Simulation summary

When V_Zn× (site 1 of 7) in MgZn₇O₈ in Cm, monoclinic (32-atom supercell, referenced to the pure elements) is calculated with r²SCAN+rVV10 (remark: doubtful: it includes the strain energy of another functional's geometry), the E_form is 6.2 eV.

We ran PET-OMAD-S (machine-learned potential) on Seᵢ× in CdHgZn₆Se₈ in P4̄2m, tetragonal (32-atom supercell, referenced to the pure elements) and found that its E_form is 1.8 eV.

When V_Co× in Co₂Hf₃Si₄ in C2/m, monoclinic (simulation box of 27 atoms) is calculated with PBEsol, the density of states within about 0.4 eV of the Fermi energy is 0.537 states/eV per atom.

We ran r2SCAN on the (110) surface plane of MnNiN₂ in I4̄2d, tetragonal (4.5 Å thick film) and found that its surface energy σ is 1.5 J/m².